DFT results

At the r2SCAN level, LiMnO4V [Cmcm] shows a largest atomic moment of 4.07 μB, a magnetisation of 0.00 T and a lead of parallel spins over the best other order of -17 meV per magnetic atom.
At the r2SCAN level, AgInS2 [R-3m] shows a density of 5.97 g/cm³, an energy above competing phases of 44 meV/atom and a cohesive energy of 3.33 eV/atom. In the lab, AgInS2 (chalcopyrite, I-42d) shows a density of 5 g/cm³ (low-temperature form).
According to G0W0 from r²SCAN, CsF6P [R-3] has a least direct gap by G0W0 from r2SCAN of 13.32 eV and an excess of the least direct gap over the band gap by G0W0 from r2SCAN of 0.08 eV.
At the r2SCAN level, CCr3Zn [R-3m] shows a density of 6.21 g/cm³, a cohesive energy of 3.83 eV/atom and a states at Fermi level of 0.26 per eV per atom.
According to HSE06, Cl3KNi [P6_3/mmc] has a computed least direct gap of 4.39 eV.
At the G0W0 from r²SCAN (with r²SCAN's spin-orbit coupling added) level, TlNO2 [Cmc21] shows a computed least direct gap by G0W0 with spin-orbit coupling of 4.74 eV and a computed excess of the least direct gap over the band gap by G0W0 with spin-orbit coupling of 0.07 eV.
At the r²SCAN+U level, CrF3O3W [P1] shows a shear modulus of 51.7 GPa and a Young's modulus of 101 GPa.
At the r2SCAN level, MnRb4Se3 [Cc] shows a formation energy of -1.1 eV per atom.
According to HSE06, BIO3Pb2 [P321] has a computed least direct gap of 4.05 eV.
According to r2SCAN, CuLuMgTe3 [R3m] has a volume of 27 Å³ per atom.
At the r2SCAN level, RuSiSr [P4/nmm] shows a shear modulus of 29 GPa and a Young's modulus of 68 GPa.
At the spin-polarised G0W0 from HSE06 (with PBEsol+U's spin-orbit coupling added) level, F5HMn3 [Pmn2_1] (start: HSE06) shows a band gap by G0W0 from HSE06 with spin-orbit coupling of 7.29 eV, a splitting of the conduction edge between the spins by G0W0 from HSE06 with spin-orbit coupling of 0.00 eV and a margin from the conduction edge up to the lowest empty d level by G0W0 from HSE06 with spin-orbit coupling of 0.06 eV.